Simulation summary

orthorhombic Li4TiO4 (Cmcm), +1% uniaxial strain along [001], other dimensions held; LDA (remark: doubtful); hole mass (harmonic mean over directions): 1.998 m_e